First-principles data

When Lu4Sn3GeO14 [R-3m, no. 166] is calculated with HSE06, the calculated band gap is 4.57 eV.
When CuReO4 [I41cd] is calculated with PBE0, the calculated band gap is 3.72 eV.
We ran HSE06 on Li14MnCuO9 [P3, no. 143] (under biaxial strain of +3% in the (0001) plane) (remark: doubtful) and found that its calculated band gap is 0.97 eV.
We ran HSE06 on Ni2Co4Al3 [P-3m1] and found that its calculated band gap is 0.00 eV.
When BeCd3S2Se2 [R3m, no. 160] is calculated with evGW@r2SCAN, the calculated band gap is 2.30 eV.
We ran GW (G0W0@r2SCAN) on Ca5MgTe5S [Cm, no. 8] (under biaxial strain of -0.75% in the (100) plane) and found that its calculated band gap is 3.12 eV.
We ran r²SCAN on LaIr2SnSi [I4mm] (on the lattice of LaIr2GeSi) and found that its calculated band gap is 0.00 eV.
We ran rev-vdW-DF2 on VMo2S4Te2 [P3m1, no. 156] and found that its calculated band gap is 0.00 eV.
When MgAu4As2 [P42/mnm, no. 136] is calculated with HSE06, the calculated band gap is 0.00 eV.
We ran HSE06 on Li2YScTe4 [P2/m, no. 10] and found that its calculated band gap is 1.27 eV.
When TaNb2Mo8 [C2/m, no. 12] is calculated with HSE06, the calculated band gap is 0.00 eV.
Measurements on SrTaNO2 (perovskite, I4/mcm) find an optical gap of 2.1 eV (powder, 298 K, diffuse reflectance onset). When SrTaNO2 [P4mm, no. 99] is calculated with HISS+SOC, the calculated band gap is 3.25 eV.